Calculated properties

Mg substituting for Al at the Σ5 (210)[001] symmetric tilt grain boundary in L12 Al3Sc, substituting on the most open Al site, one solute atom per 1.12 nm²; DFT-r2SCAN (remark: not checked against measurements); energy change on moving the solute from a substitutional site in bulk Al₃Sc to the segregation site: -0.11 eV